First-principles data

According to LDA, Ca-doped layered hexagonal ZnO (25% of cation sites, layers held flat) (+1% biaxial strain relative to the wurtzite phase's (0001) plane, one Zn$_{36}$Ca$_{12}$O$_{48}$ SQS cell) (remark: not checked against measurements) has a lattice parameter a of 3.357 Å and a lattice parameter c of 4.723 Å.
According to r2SCAN-D4/SMD//B3LYP-D4 with no outer waters, the aqueous conversion of [Ce(C5H7O2)(OH)(H2O)6]²⁺ (tricapped trigonal prismatic, singlet, ligand bound by 2 carbonyl O) to [Ce(C5H7O2)(OH)(H2O)4]²⁺ (capped trigonal prismatic, singlet, ligand bound by 2 carbonyl O) (balanced by liquid water; ligand, in any protonation state: acetylacetonate) (remark: not checked against measurements) has a ΔG⦵ at 25 °C of 0.8 kJ mol⁻¹.
At the harmonic transition-state theory on RPBE//rev-vdW-DF2 level, the reaction Mo((CH3)3CN)2(N(CH3)2)2* → Mo(CH3C(CH2)(CH3)N)((CH3)3CN)(N(CH3)2)2* + H* on Mo(110) precovered with 9.1 CO per nm² (1.75 nm² cell) (remark: the barrier may be far too high, as the path may not begin at the reactant's lowest pose; may be too fast, as any rise to the separated fragments isn't counted) shows a log10(reaction probability per collision from the gas) at 300 °C, site blocking by the layer ignored of -35.5.
At the rev-vdW-DF2 level, an ordered monolayer of the amine C4H11N (R-NH2 → RNH2*, R = butyl) on bare Pd(111) (4.36 molecules per nm², 2 per cell) (remark: this kind of calculation missed its lab check; r2SCAN+rVV10's magnetism here may be an artefact; such changes were mostly too negative) shows a work-function modification Δϕ due to the coating of -2.94 eV.
According to HSE06, a Ga vacancy near the interface of pseudomorphic In0.5Ga0.5As on InP(001) (2.3 Å into the In0.5Ga0.5As from interface 1, at a site bonded to 4 As) (remark: one site in one model; one charge is only metastable; the defect moves or rebonds away from this site; not converged with the cell's size; this method missed its lab check) has a defect transition level (+2/+1) above E$_V$ of InP of -0.08 eV, a trap level (+2/+1) below E$_C$ of InP of 1.40 eV, a defect transition level (+1/0) above E$_V$ of In$_{0.5}$Ga$_{0.5}$As of 0.67 eV, a trap level (+1/0) below E$_C$ of In$_{0.5}$Ga$_{0.5}$As of -0.15 eV, a defect transition level (+1/0) above E$_V$ of InP of 1.13 eV and a trap level (+1/0) below E$_C$ of InP of 0.19 eV.
At the r2SCAN+rVV10 level, P42/nmc tetragonal ZrO$_2$, Sc on 12.5% of cation sites, compensating O vacancies on 3.12% of O sites (epitaxially strained to the (111) plane of the polar phase at 0% biaxial strain, in its own lowest-energy orientation, single Zr$_{28}$Sc$_4$O$_{62}$ SQS) (remark: this method missed its lab check) shows a direction-averaged clamped-strain static permittivity of 40.8, a static relative permittivity perpendicular to the film plane, strain held fixed, 4-fold axis inclined about 55° to the normal of 37.6, a lowest eigenvalue of the clamped static dielectric tensor of 20.9, an intermediate principal value of the clamped static dielectric tensor of 48.3 and a maximum principal value of the clamped static dielectric tensor (constant strain) of 53.0.
According to r²SCAN, interstitial Ta in wurtzite GaN (space group P63mc) (charge +3) (remark: such values missed their lab check; metastable, as the same atoms form a lower defect) has an initial-state N 1s BE shift vs. pristine bulk (one atom, 1.8 Å from defect center) of 1.88 eV, an average change in nitrogen 1s binding energy from its perfect-crystal value for 2 atoms 2.1 Å from the defect center (initial-state approximation) of 1.40 eV, an average change in nitrogen 1s binding energy from its perfect-crystal value for 2 atoms 2.8 Å from the defect center (initial-state approximation) of 1.90 eV, an initial-state N 1s BE shift vs. pristine bulk (one atom, 3.0 Å from defect center) of 1.27 eV, an initial-state N 1s BE shift vs. pristine bulk (one atom, 3.1 Å from defect center) of 1.13 eV and an initial-state N 1s BE shift vs. pristine bulk (one atom, 3.7 Å from defect center) of 1.48 eV.
According to HSE06 ΔSCF on r2SCAN+rVV10 geometries, a surface O atom (bonded to 2 Ti, and to Cl of the adsorbate; 0.9 Å below the adsorbate-free surface's top heavy atom) beside intact adsorbed ClF3 on hydroxylated anatase TiO2(001), with 4.7 terminal OH per nm² (coverage 0.78 per nm²) (remark: its lab check passed, but had no case like this; the real surface's full reconstruction is left out; partly dissociated, with a bond stretched by over 18%) has an O 1s core-level binding energy (CLBE, from the surface's pre-adsorption vacuum level, aligned to one measured peak) of 537.11 eV and an O 1s core-level shift with respect to the substrate line of 1.36 eV.
According to r²SCAN, an O atom (bonded to 3 Ga; 3.62 Å from the defect) at an O vacancy (charge 0; the missing O was bonded to 3 Ga; nearest metals Ga at 1.4 Å, Ga at 1.7 Å, Ga at 2.3 Å, Ga at 3.3 Å and Ga at 3.4 Å) in Ga$_2$O$_3$ (amorphous) (remark: such values missed their lab check; a learned potential made the glass; includes a lasting rearrangement of the glass) has a ¹⁷O NMR quadrupolar coupling parameter C_Q of 5.64 MHz and an asymmetry parameter η of the electric field gradient tensor of 0.30.
At the rev-vdW-DF2 level, the bond-breaking step that turns adsorbed CH$_2$CNCCH$_2$ into adsorbed CH$_2$CNCCH plus hydrogen adatom on Co/Si-terminated CoSi$_2$(110) (remark: not checked against measurements) shows a reaction energy at infinite separation of the adsorbed species of 0.51 eV.
At the RPBE level, diffusion of F_i along the (101) twin interface in NiSi (MnP type) (remark: not checked against measurements; some host atoms leave their sites in the lowest form) shows a defect segregation energy, E$_{seg}$, from the NiSi bulk to the boundary (negative for attraction) of -2.23 eV.
At the r2SCAN with HSE06 band edges level, Al-site Cr (CrAl) in ordered In$_{0.5}$Al$_{0.5}$P (space group P-4m2, tetragonal) (remark: this method missed its lab check on levels) shows a zero-phonon line for hole capture in charge state -1 of 1.17 eV, a structural relaxation energy after a defect of charge -1 captures a hole of 0.19 eV, a mean phonon energy E$_{ph}$ for capture of a hole by the -1 charge state of 34 meV, a Huang–Rhys factor S (lower bound, hole capture, q = -1) of 5.7, a ΔE$_b$ (classical, nonradiative hole capture, q = -1) of 1.27 eV and a full width at half maximum of the emission band at 300 K for hole capture at charge -1 of 0.25 eV.
According to HSE06, Ga-site Sn with added H close to the a-HfO$_2$/a-InGa$_3$Zn$_2$O$_8$ interface (at a depth of 1.2 Å in amorphous InGa$_3$Zn$_2$O$_8$ from interface 1) (remark: one site in one model; includes a wider rearrangement of the stack; not checked against measurements) has an E$_{reaction}$ (passivation, H$_2$ reservoir) at E$_F$ = E$_{midgap}$ of amorphous InGa$_3$Zn$_2$O$_8$, negative for exothermic of -2.08 eV.
According to ωB97M-V/SMD//B3LYP-D4, the second intermediate state on the reaction path for In–As bond rupture by HF in water-solvated In(OH)$_2$(H$_2$O)-AsH$_2$ (cluster model for InAs) (1 further explicit water, etchant at 1 mol/L, a path on which the metal first binds the new group; at this point: with the bond whole and a new group other than water on the metal) has a bond order (Wiberg) of the In–As linkage to the departing fragment of 0.57, an intrinsic atomic orbital (IAO) charge on the In center of 1.49 e, an IAO charge q(As) of the leaving atom of 0.32 e and a bond order (Wiberg) of the new In–F linkage of 0.40.
At the RPBE on r2SCAN geometries level, Ni-site Be (BeNi) in trinickel silicide (Ni$_3$Si) (space group Pm-3m, cubic) (remark: not checked against measurements) shows a Be impurity formation energy, referenced to bulk Be and bulk Ni of -0.25 eV.
According to RPBE on r2SCAN+rVV10 geometries, one Pt atom on unsupported 1H-MoS$_2$ monolayer at 2% biaxial tensile strain with a closest pair of S vacancies split between the two faces (remark: the same calculation in r2SCAN+rVV10 missed its lab check) has an E$_b$ at the lowest-energy site, relative to the free atom (positive = bound) of 4.55 eV and a most favourable site energy, adatom on the perfect sheet taken as zero of -2.26 eV.
At the r²SCAN level, interstitial H in non-crystalline In-Mg oxide of metal ratio In:Mg = 5:1 (145-atom supercell, sample 1, E$_F$ at the CBM, referenced to ½H$_2$) (remark: a learned potential made the glass; not checked against measurements) shows a formation energy of the most favorable site in the +1 charge state of -1.54 eV and an E$_{form}$ at the most stable site (q = -1, hydride only for q = -1) of 1.11 eV.
At the r²SCAN level, a Zn atom (bonded to 3 O; to 4 O without the defect; 1.77 Å from the defect) at an O vacancy with one H 3.0 Å away (charge -1; as H on metal; the missing O was bonded to 2 Ga and 1 Zn; the metals nearest to the vacant site are Zn at 1.8 Å, In at 2.0 Å, In at 2.5 Å, Ga at 3.3 Å and Ga at 3.5 Å) in amorphous In-Ga-Zn oxide (In:Ga:Zn = 2:3:1) (remark: such values missed their lab check; a learned potential made the glass; metals trap two of the electrons, and in HSE06 such forms are almost never as stable as charge +1; includes a lasting rearrangement of the glass) shows a C_Q (e²qQ/h) of ⁶⁷Zn of 24.4 MHz and an asymmetry parameter η of the electric field gradient tensor of 0.40.
At the HISS level, N_O in low-density a-InGaZnO$_4$ (4.75 g/cm³) (remark: a learned potential made the glass; not checked against measurements, and a related check on crystals missed) shows a site-to-site variation (standard deviation) of the +1/-1 defect level of 0.24 eV.
At the rev-vdW-DF2 level, an ordered monolayer of the carboxylic acid C13H26O2 (R-COOH → RCOO* + ½ H2, R = dodecyl) on bare Ru(10-10) surface (4.36 × 10¹⁴ molecules/cm², 1 per cell) (remark: this kind of calculation missed its lab check; such changes were mostly too negative) shows a work-function modification Δϕ due to the coating of -1.41 eV.
According to r2SCAN+rVV10, Mg-doped polar orthorhombic (Pca2_1) ZrO$_2$ with Mg on 3.12% of cation sites, compensating vacancies on 1.56% and uncompensated vacancies on 1.56% of the O sites (relaxed lattice parameters and positions (zero stress), one Zr$_{31}$MgO$_{62}$ SQS, no configurational averaging) has a mean net Bader charge of Mg of 1.77 e, a mean net Bader charge of Zr of 2.65 e and a mean net Bader charge of O of -1.35 e.
According to HSE06, Al-site Sr (SrAl) in ordered Ga$_{0.875}$Al$_{0.125}$As (space group F-43m, cubic) (alloy with an ordered atomic arrangement) (remark: spin-orbit coupling matters here, and is left out; may be too deep; not checked against measurements) has a (0/−) thermodynamic transition level above the valence band edge of 0.43 eV and a (0/−) thermodynamic transition level below the conduction band edge of 1.06 eV.
At the HSE06 level, a missing aluminum atom near the interface of Al$_{0.25}$Ga$_{0.75}$N coherently grown on GaN(0001) (4.2 Å deep on the Al$_{0.25}$Ga$_{0.75}$N side of interface 1 with Ga-polar (0001) GaN, 4 N neighbours) (remark: one site in one model; the defect moves or rebonds away from this site) shows a total spin moment in charge state +3 of 0.00 μB and a shortest N–N internuclear distance across the vacancy with defect charge q = +3 of 1.26 Å.
At the HSE06 ΔSCF on r2SCAN+rVV10 geometries level, a Si atom (in SiH3; bonded to 3 H, and to O of the surface) of reacted trisilylamine (split into H6NSi2 (on Hf) and SiH3 (on O)) on fluorinated monoclinic HfO2(001), with 7.6 bridging F per nm² (coverage 0.95 per nm²) (remark: its lab check passed, but had no case like this; one of several forms of this termination; the surface is metastable, as it has a lower form; other products may be lower) shows a Si 2p3/2 core-level binding energy (CLBE, from the surface's pre-adsorption vacuum level, aligned to one measured peak) of 107.48 eV.